DFT results

We ran r²SCAN on a (112)-oriented α-CsO4Re surface in I41/amd and found that its E_surf is 0.12 J m-2. We ran r²SCAN on the (110) surface of Sc3TiNi4 in P4/mmm (no spin) and found that its E_surf is 1.49 J m-2. When a (111)-oriented MoSc surface in Fd-3m is calculated with r²SCAN, the E_surf is 1.31 J m-2. We ran r²SCAN on the (01-12) surface of Mg2Ni3P in R-3m (no spin) and found that its E_surf is 1.49 J m-2. When a (201)-oriented BiInTe surface in Pnma is calculated with r²SCAN+rVV10 (remark: may be polar), the E_surf is 0.50 J m-2. We ran r²SCAN on a (101)-oriented Cd2InLiS4 surface in I-42m and found that its E_surf is 0.56 J m-2. We ran r²SCAN on a (10-1)-oriented I6O18RbTl3 surface in P-1 (remark: may be polar) and found that its E_surf is 0.33 J m-2. We ran RPBE on the (102) surface of InSn3Bi in P21/m and found that its E_surf is 0.18 J m-2.